First-principles data

Crystal	Space group	Case	Functional	Remark	Result
Si(100)-(2×1), with one H on each dimer atom	-	band of the symmetric C-H stretch of CH3 bonded to Al (2 modes per cell) at the reacting site after the step Si-H* + AlMe3 → Si-AlMe2* + CH4, 1.2 nm² cell	rev-vdW-DF2	not checked against measurements; the product may have lower forms	IR intensity per cell from the dynamic dipole normal to the surface 3.5 km/mol
SrPdGe3	I4mm	at the r2SCAN equilibrium geometry	r2SCAN + SOC	-	ρ₀λ product along a (constant mean free path approximation) 13.7 ×10⁻¹⁶ Ω m²; ρ₀λ product along c (constant mean free path approximation) 20.8 ×10⁻¹⁶ Ω m²; resistivity scaling figure of merit ρλ (constant-λ approximation, from orientation-averaged σ) 15.5 ×10⁻¹⁶ Ω m²
gaseous MgCl(OtBu)⁺	-	doublet, cation of: (tert-butoxo)chloromagnesium	ωB97X-D3(BJ)	-	internuclear separation R(Mg–Cl) 2.130 Å; internuclear separation R(Mg–O) 1.880 Å; ∠Cl–Mg–O 178 °
the reaction CH3OH* + Cl* → CH3O* + HCl* on Ir(111) precovered with 7.8 Cl per nm²	-	1.03 nm² cell	harmonic transition-state theory on rev-vdW-DF2	this method missed its lab check on clean surfaces' barriers; the layer rearranges into a higher form than its reference, and a lower one may exist; the barrier may be too high, as the path starts above the reactants' lowest state; the search may have missed a lower arrangement of the layer	lg(kf/s⁻¹) at 200 °C, site-normalised, unit coverages 1.1; lg(kf/s⁻¹) at 300 °C, site-normalised, unit coverages 3.2; lg(kf/s⁻¹) at 400 °C, site-normalised, unit coverages 4.7; log₁₀(k_−1/s⁻¹), reverse step, per site with θ = 1 for each reacting adsorbate, T = 300 °C 9.3
Ti at the Σ13 (431)[-111] symmetric tilt grain boundary in fcc Cu	-	1 solute atom per 0.98 nm²	DFT (r2SCAN)	only its sign was checked against measurements	Rice-Wang strengthening energy per solute atom (positive = strengthening, negative = embrittling), solute in its most stable site on either fracture surface 0.28 eV; W_sep(segregated) − W_sep(clean), solute at the lowest-energy site on either fracture surface 0.05 J/m2
reaction Al(acac)(CH3)* → Al(CH3)* + acac* on Al-terminated RuAl(100)	-	acac: acetylacetonate	harmonic transition-state theory on r2SCAN+rVV10//rev-vdW-DF2	the same calculation in rev-vdW-DF2 missed its lab check on barriers	log10 of the rate constant of the forward reaction in s⁻¹ at 200 °C -11.6; log10 of the rate constant of the forward reaction in s⁻¹ at 300 °C -7.1; log10 of the rate constant of the forward reaction in s⁻¹ at 400 °C -3.9; log₁₀(k_−1/s⁻¹), reverse step, per site with θ = 1 for each reacting adsorbate, T = 300 °C 13.1
Mo(321) with adsorbed Al(CH3)2F	-	-	detailed balance with unit sticking on optB88-vdW//rev-vdW-DF2	the same calculation in rev-vdW-DF2 missed its lab check on binding energies	desorption rate constant at 200 °C, log10(k/s⁻¹) -5.6; desorption rate constant at 300 °C, log10(k/s⁻¹) -1.4; desorption rate constant at 400 °C, log10(k/s⁻¹) 1.6
amorphous indium gallium zinc oxide with an atomic ratio of In:Ga:Zn = 1:4:1	-	O atom (neighbours Ga at 1.86 Å (which has 4 O), In at 2.06 Å (5 O), In at 2.15 Å (5 O)), pristine, quenched model 1	HSE06 ΔSCF on r2SCAN geometries	not checked against measurements; a learned potential made the glass	O 1s chemical shift in binding energy, referenced to the average of all O sites in the defect-free film -0.02 eV